Calculated properties

AlTi4C2Se (P-6m2) was studied in GAM, where its density of electronic states g(E) within roughly 0.2 eV on either side of the Fermi level equals 0.254 states/eV per atom.
Within r²SCAN, Ni6N (P-31m) is found to have a density of electronic states g(E) within roughly 0.2 eV on either side of the Fermi level of 0.922 states/eV per atom.
CrV2S4Se2 (P3m1) (+0.75% biaxial strain in the (0001) plane) was studied in r²SCAN+rVV10, where its density of electronic states g(E) within roughly 0.2 eV on either side of the Fermi level equals 0.337 states/eV per atom, its spin polarization near EF equals 19.45 % and its largest on-site spin moment equals 2.364 Bohr magnetons.
PdCo2Si2 (P4/mbm) (-2.4% biaxial strain in the (100) plane) was studied in GGA-PBEsol, where its density of electronic states g(E) within roughly 0.2 eV on either side of the Fermi level equals 0.511 states/eV per atom, its E_strain equals 17.30 meV atom⁻¹ and its average of the two in-plane principal stresses (tension taken as positive) equals -10.46 GPa.
Co2RhTa (P4/mmm) (-3% biaxial strain in the (100) plane, other dimensions held) was studied in r²SCAN, where its density of electronic states g(E) within roughly 0.2 eV on either side of the Fermi level equals 0.634 states/eV per atom, its average band velocity magnitude at EF equals 3.682 10⁵ m/s, its E_strain equals 48.27 meV atom⁻¹ and its average of the two in-plane principal stresses (tension taken as positive) equals -21.54 GPa.
Within GGA-PBEsol, Ni5Co (P2/m) (+1.5% biaxial strain in the (100) plane, other dimensions held) is found to have a density of electronic states g(E) within roughly 0.2 eV on either side of the Fermi level of 1.421 states/eV per atom, a spin polarization near EF of -76.80 %, a largest on-site spin moment of 1.722 Bohr magnetons, an E_strain of 7.427 meV atom⁻¹ and an average of the two in-plane principal stresses (tension taken as positive) of 7.560 GPa.
TiWS4 (P-6m2) was studied in TASK, where its density of electronic states g(E) within roughly 0.2 eV on either side of the Fermi level equals 0.270 states/eV per atom.
VWB4 (Pmmm) (+2% uniaxial strain along [100]) was studied in r²SCAN+SOC, where its density of electronic states g(E) within roughly 0.2 eV on either side of the Fermi level equals 0.416 states/eV per atom, its E_strain equals 5.549 meV atom⁻¹ and its axial stress under uniaxial loading (tensile positive) equals 10.58 GPa.
Ni3CaSi2 (P6/mmm) (-1% biaxial strain in the (10-10) plane) was studied in WC, where its density of electronic states g(E) within roughly 0.2 eV on either side of the Fermi level equals 0.622 states/eV per atom.
Within optPBE-vdW, SnGaLa4Ge4 (P4/m) (remark: doubtful) is found to have a density of electronic states g(E) within roughly 0.2 eV on either side of the Fermi level of 0.484 states/eV per atom.
ordered Cs2.5K0.5P (P-6m2) was studied in WC, where its density of electronic states g(E) within roughly 0.2 eV on either side of the Fermi level equals 0.261 states/eV per atom.
CrB-type NiB was studied in HSE, where its density of electronic states g(E) within roughly 0.2 eV on either side of the Fermi level equals 0.191 states/eV per atom and its average band velocity magnitude at EF equals 6.476 10⁵ m/s.
Within MS-B86bl, InPd2Hf (P4/mmm) (-0.8% biaxial strain in the (001) plane) is found to have a density of electronic states g(E) within roughly 0.2 eV on either side of the Fermi level of 0.477 states/eV per atom, an average band velocity magnitude at EF of 4.494 10⁵ m/s, an E_strain of 1.333 meV atom⁻¹ and an average of the two in-plane principal stresses (tension taken as positive) of -1.332 GPa.
AuRuTi4 (P4/mmm) (+2.4% uniaxial strain along [001]) was studied in GGA-PBEsol, where its density of electronic states g(E) within roughly 0.2 eV on either side of the Fermi level equals 0.590 states/eV per atom and its axial stress under uniaxial loading (tensile positive) equals 2.797 GPa.
Within MS0, Zr2FeSi2 (C2/m) (-1% uniaxial strain along [001]) is found to have a density of electronic states g(E) within roughly 0.2 eV on either side of the Fermi level of 0.437 states/eV per atom.
Within GGA-PBEsol, Ni4Nb3 (I4/mmm) (-1.5% biaxial strain in the (110) plane) is found to have a density of electronic states g(E) within roughly 0.2 eV on either side of the Fermi level of 0.697 states/eV per atom, an E_strain of 8.080 meV atom⁻¹ and an average of the two in-plane principal stresses (tension taken as positive) of -5.966 GPa.